Task: estimate the r2SCAN result for Sn2Cu2Ir3Hf3Sc2Sb3 in R3m.
Answer: r2SCAN electronic dielectric constant 17.02

Task: estimate the r2SCAN result for Be3TeSe2 in P3m1.
Answer: r2SCAN electronic dielectric constant 6.09

Q: What does r2SCAN give for MoPtMgO6 in P312?
A: The r2SCAN electronic dielectric constant is 6.43.

Task: estimate the r2SCAN result for In2TeS4 in I4/m.
Answer: r2SCAN electronic dielectric constant 7.31

Q: What does r2SCAN give for Ta3TiHg3TlO14 in R-3m?
A: The r2SCAN electronic dielectric constant is 6.77.

Task: estimate the r2SCAN result for red zinc diphosphide.
Answer: r2SCAN electronic dielectric constant 9.04

Task: estimate the r2SCAN result for lead tetraborate in Pmn21.
Answer: r2SCAN electronic dielectric constant 3.70

Q: What does r2SCAN give for Nb2CaO4 in Pbcn?
A: The r2SCAN electronic dielectric constant is 8.01.

Task: estimate the r2SCAN result for scandium aluminate perovskite in Pnma.
Answer: r2SCAN electronic dielectric constant 4.11

Task: estimate the r2SCAN result for NbAu2CuSe4 in P-42m.
Answer: r2SCAN electronic dielectric constant 7.81

Q: What does r2SCAN give for Sr6BeTh6F30 in R-3?
A: The r2SCAN electronic dielectric constant is 3.30.

Task: estimate the r2SCAN result for WO3 in Amm2.
Answer: r2SCAN electronic dielectric constant 5.19
As measured, WO3 (P21/c) has an electronic permittivity of 5 (300 K).

Q: What does r2SCAN give for Cd5Hg5Se4S6 in P2?
A: The r2SCAN electronic dielectric constant is 8.28.

Q: What does r2SCAN give for NbVO5 in Pnma?
A: The r2SCAN electronic dielectric constant is 4.84.

Q: What does r2SCAN give for Nd3NaSiS7 in P63?
A: The r2SCAN electronic dielectric constant is 6.24.

Q: What does r2SCAN give for Ge2Si3 in P41212?
A: The r2SCAN electronic dielectric constant is 13.05.